amorphous HfO2 with 6.7 F atoms/nm², surface Hf atom (bonded to 5 O and F, and to C of the adsorbate; 3.3 Å below the adsorbate-free surface's top heavy atom) beside intact adsorbed InMe3, coverage = 0.84/nm2 by r2SCAN ΔSCF on r2SCAN+rVV10 geometries (remark: its lab check passed, but had no case like this; one small patch, and a learned potential made the glass; the surface is metastable, as it has a lower form; its calibration, in a metal, may not carry over; less sure for a transition metal in a compound) => Hf 4f7/2 BE (vs. E_vac of the adsorbate-free surface, one-point calibration to experiment) 22.63 eV